DFT results

HISS gives a (100) slab of Cd₅OS₄ in I4̄m2 (4.1 Å slab) (remark: doubtful: the cells may differ in a second way, such as a distortion that only some of them made, so their differences needn't come from the stated change) an ionization potential (IP) of 6.54 eV.
DFT-PBEsol gives an In-on-Al substitution in C15 LaAl₂ (site fraction 1/16) a N(E) within ~0.4 eV of E_F of 0.626 states/eV per atom.
hybrid DFT (HSE06) gives neutral interstitial H in CsH₂N in P1 (52-atom host supercell, chemical potentials taken from the elemental phases) (remark: doubtful: it includes the strain energy of another functional's geometry) a formation energy of 0.69 eV.
DFT (r2SCAN) gives a (100) slab of SrCaNb₂O₆ in I4̄2m (11.2 Å slab) a surface energy per unit area of 1.37 J/m².
r2SCAN+SOC predicts that La₅Sn₂O₁₂ in C2/m has a N(E) within ~0.4 eV of E_F of 0.846 states/eV per atom.
BEEF-vdW gives the (001) surface of Ti8Zn in I4/mmm (3.9 Å film) a N(E) within ~0.2 eV of E_F of 1.148 states/eV per atom.
MS-PBEl gives a neutral Pt vacancy (5-fold site) in La₂Pt₃SnSi₄ in P4̄m2 (30-atom host supercell) a N(E) within ~0.4 eV of E_F of 0.327 states/eV per atom.
DFT-PBEsol predicts that a (100) film of W3Al8 (about 13 Å thick ({320} on the underlying tetragonal axes), with Cu for the outermost Al) has a mean NN distance of 2.609 angstrom, a thickness excluding van der Waals radii of 12.48 angstrom and a nearest-neighbour distance from a substitution site to the rest of the slab of 2.471 angstrom.
DD-r2SCANH predicts that CaPdO₃ in Cmcm has a computed band gap E_g of 2.05 eV.
DFT-PBEsol predicts that a Co-on-Ti substitution (site 2 of 3) in Ti₂S₃ in R3̄ (site fraction 1/12) (remark: doubtful) has a total spin magnetic moment of the cell of 1.812 Bohr magnetons.
vdW-DF2 predicts that a Cd-on-Au substitution in BaCa₂Au₂ in I4/mmm (site fraction 1/10) (remark: doubtful: it includes the strain energy of another functional's geometry) has a substitution energy of 1.36 eV.
DFT (r2SCAN) predicts that an As-on-Se substitution in Mg₄SeTe₃ in R3m (site fraction 1/4) has a total spin magnetic moment of the cell of 1 Bohr magnetons and a largest local spin magnetic moment μ_spin of 0.303 Bohr magnetons.